Within MS2, ReMoO$_{6}$ (P4/mmm, #123) (+2.4% biaxial strain in the (001) plane) is found to have an average DOS within approximately ±0.2 eV of the Fermi level of 0.166 states/eV per atom.